Simulation summary

Crystal & System & Theory & Remark & CTL (0/-1) relative to the o-HfO$_2$ VBM [eV] & CTL (-1/-2) relative to the o-HfO$_2$ VBM [eV] \\
\hline
O vacancy in the interfacial region of orthorhombic HfO$_2$(100) on amorphous SiO$_2$ & depth into orthorhombic HfO$_2$ from interface 1: 0.3 Å & TASK & one site in one model; the same calculation in HSE06 missed its lab check & 4.66 & 4.61 \\